Simulation summary

Formula	Space group	Case	Functional	Remark	Result
amorphous In-Ga-Zn oxide (In:Ga:Zn = 1:2:1)	-	O atom (of a hydroxyl; neighbours Zn at 1.92 Å (which has 4 O), Zn at 1.99 Å (5 O); H at 0.964 Å; 0.96 Å from the defect) at interstitial H (charge +1; as a hydroxyl; nearest metals Zn at 2.4 Å, Zn at 2.5 Å, Zn at 2.7 Å, Ga at 3.1 Å and Ga at 3.1 Å)	HSE06 ΔSCF on r2SCAN geometries	a learned potential made the glass; without the cell's charged background, about 0.2 eV higher per unit of positive charge	XPS chemical shift ΔEb of the O 1s level relative to its mean in the defect-free film 1.30 eV
Si	-	boron at a substitutional site next to interstitial manganese, charge +1, spin 5/2, about C3v symmetry, nucleus: Si with 4 Si at 2.35 to 2.47 Å and 1 Mn at 2.48 Å, 2.48 Å from the atom with the most spin, mean of 3 alike	r2SCAN on HSE06 geometries	the isotropic part lacks core polarization	²⁹Si isotropic hyperfine coupling constant 0.33 MHz; ²⁹Si dipolar hyperfine coupling T (A∥ = a_iso + 2T) 1.35 MHz
CHCHCHC(CH)CHC* on CO-precovered Rh(111), 4.0 CO nm⁻²	-	A = 1.01 nm²	RPBE//rev-vdW-DF2	the same calculation in rev-vdW-DF2 missed its lab check on clean surfaces	E_form using CH4 gas and H2 gas as references 9.50 eV; ΔE_ads relative to the clean surface (positive = weaker adsorption) 0.13 eV
CHCHCCHCH/HfSi(210) adsorption system (Si-terminated surface, crystal axes chosen so that b < c < a)	-	-	rev-vdW-DF2	-	q_Bader(ads) -2.35 e; ΔΦ_ads at an area of 1.07 nm² per adsorbate -0.43 eV; wavenumber of the stiffest harmonic adsorbate mode 3018 1/cm
the gas-phase dissociative ionization e⁻ + CH2BrI → CHBrI + H⁺ + 2 e⁻	-	-	PBE0-D3(BJ)//ωB97X-D3(BJ)	-	thermodynamic energy threshold E_thr at 0 K 17.58 eV
β-Si3N4	-	phosphorus replacing nitrogen, charge +2, C3 symmetry, atom: the defect's P, with 1 N and 3 Si as neighbours	DFT-r2SCAN	-	maximum eigenvalue of the atom's 3×3 on-site Hessian block (all other atoms frozen) 29.3 eV/Å²; on-site IFC (intermediate axis, other atoms fixed) 29.3 eV/Å²; smallest eigenvalue of the on-site force-constant matrix with all other atoms held fixed 17.2 eV/Å²
elementary step CH3Br* + * → CH3* + Br* on TaSi2(10-12) with Si termination	-	-	optB88-vdW//rev-vdW-DF2	not checked against measurements	reaction energy with each species adsorbed separately -1.73 eV
gas-phase ion-pair formation e⁻ + Si(iPr)F3 → Si(iPr)F2⁺ + F⁻ + e⁻	-	-	r2SCAN-D4//ωB97X-D3(BJ)	not checked against measurements	thermodynamic energy threshold E_thr at 0 K 11.07 eV
the reaction NH3* + O* → NH2* + OH* on Ni-terminated δ-Ni2Si(100) (axes b < a < c)	-	-	harmonic transition-state theory on RPBE//rev-vdW-DF2	-	log10 of the forward rate constant in s⁻¹ at 200 °C, per site at unit coverages 3.6; log10 of the forward rate constant in s⁻¹ at 300 °C, per site at unit coverages 5.0; log10 of the forward rate constant in s⁻¹ at 400 °C, per site at unit coverages 5.9; 300 °C reverse rate constant per site at unit coverages, log10(k/s⁻¹) 7.7
elementary step CH3CH2C(O)CHCHCHCH* + O* → CH3CHC(O)CHCHCHCH* + OH* on Ir(111)	-	-	optB88-vdW//rev-vdW-DF2	not checked against measurements	reaction energy with each species adsorbed separately -0.09 eV
InP	-	interstitial copper	HSE06 + a hydrogenic model with r2SCAN's band mass	a lower state may be missing; less sure for a partly filled d or f shell; this method missed its lab check	trap level Et − Ev (0/+) 1.41 eV; donor ionization energy (0/+) 0.00 eV
H interstitial defect in amorphous InGaZnO4	-	total charge -1, hydroxyl O with neighbours Ga (1.98 Å) and In (2.14 Å), 1.82 Å between H and the next O	DFT-r2SCAN	a learned potential made the glass; this method's wavenumbers just missed their lab check	O-H stretching mode frequency (harmonic) 3274 1/cm; d_O-H 0.988 Å; QTAIM charge of H 0.62 e
gas-phase reaction InEt3 + H2O → InEt2(OH) + C2H6	-	-	CCSD(T)//PBE0-D3(BJ)	not checked against measurements	reaction enthalpy ΔHr at T = 298 K -77.6 kJ mol⁻¹
single gas-phase pair of neutral P and V atoms	-	lowest state identified, spin-unrestricted SCF	scalar-relativistic ωB97M-V	unlike r2SCAN's	net unpaired electron count at an internuclear distance of 1.1 Å 2; net unpaired electron count at an internuclear distance of 1.2 Å 2; net unpaired electron count at an internuclear distance of 1.4 Å 2
rhombohedral LaAlO3	R-3c	hydrogen replacing oxygen	DD-RSH-CAM	-	H–Al nearest-neighbour bond length for charge +1 2.01 Å; H dopant offset from the lattice site at q = +1 0.01 Å
O vacancy with 2 N in place of 2 O beside it near the interface of amorphous HfO2 on amorphous In2O3	-	depth in a-HfO2 = 5.4 Å, relative to interface 1	DFT-HSE06	one site in one model; shallow levels aren't counted; the defect moves or rebonds away from this site; includes a wider rearrangement of the stack	q for E_VBM ≤ EF ≤ E_CBM in a-In2O3 4 e
aqueous conversion of [In(C2H4N4)(H2O)5]³⁺ (octahedral, singlet, ligand bound by 1 ring N, protonated at ring N) to [In(C2H4N4)(H2O)6]³⁺ (pentagonal bipyramidal, singlet, ligand bound by 1 ring N, protonated at ring N)	-	balanced by liquid water; ligand, in any protonation state: 3-amino-1,2,4-triazole	r2SCAN-D4/SMD//B3LYP-D4 with no outer waters	not checked against measurements	standard Gibbs free energy change at 25 °C 16.3 kJ mol⁻¹
quartz (SiO2)	P3221	carbon replacing silicon next to a silicon vacancy defect, charge -3, spin 1/2, about C1 symmetry, nucleus: O with 1 Si at 1.58 Å, 2.26 Å from the atom with the most spin	DFT-HSE06	HSE06, which gave the structure, may spread the hole too far	¹⁷O isotropic hyperfine coupling constant -133 MHz; oxygen-17 anisotropic hyperfine constant b, defined by A∥ = a + 2b -53.9 MHz; ¹⁷O NQCC -5.64 MHz; η 0.70; N↑ − N↓ in the atom's Voronoi cell 0.345 electrons; Ns↑ − Ns↓ in the atom's PAW sphere 0.018 electrons
amorphous silicon nitride with excess silicon and 13 at.% incorporated H (SiN:H, simulated as Si52N56H16)	-	reaction Si-H + H2O → Si-OH + H2 of one molecule with one Si-H bond, averaged over 3 representative bonds	PBE0-D3(BJ) on r2SCAN+rVV10 geometries	the same calculation in r2SCAN+rVV10 missed its lab check on reaction energies; the glass is a bond-switching model	energy change on reaction (starting from the free gas and the empty glass, by-product lost to the gas phase, negative if energetically favoured) -0.96 eV
gas-phase reaction [Be(NEt2)2]2 → 2 Be(NEt2)2	-	-	a collision-limit estimate on PBE0-D3(BJ)	not checked against measurements	maximum possible log10 k∞ at 200 °C, k∞ in s⁻¹ -0.3; maximum possible log10 k∞ at 300 °C, k∞ in s⁻¹ 3.6; maximum possible log10 k∞ at 400 °C, k∞ in s⁻¹ 6.4
single gas-phase pair of neutral Br and In atoms	-	state: lowest found, energy reference: free atoms	scalar-relativistic r2SCAN	not checked against measurements	interatomic potential at 1.3 Å 53.06 eV; interatomic potential at 1.4 Å 34.52 eV; interatomic potential at 1.5 Å 21.96 eV; interatomic potential at 1.6 Å 13.33 eV; interatomic potential at 1.8 Å 3.311 eV; interatomic potential at 2 Å -1.348 eV
the Σ31 (7-32)[11-2] symmetric tilt grain boundary in fcc Cu	-	-	DFT-PBEsol	not checked against measurements; a lower structure may exist; may depend on the cell's size	work of separation, W_sep 3.15 J m-2
AlN	F-43m	shifted antiphase boundary (APB) on the (110) plane, laterally displaced from the ideal structure	DFT-r2SCAN	-	expansion normal to the fault plane 0.218 Å
gas-phase reaction Cr(PF3)5 → Cr(PF3)4 + PF3	-	-	a collision-limit estimate on PBE0-D3(BJ)	not checked against measurements	maximum possible log10 k∞ at 200 °C, k∞ in s⁻¹ -1.0; maximum possible log10 k∞ at 300 °C, k∞ in s⁻¹ 2.4; maximum possible log10 k∞ at 400 °C, k∞ in s⁻¹ 4.7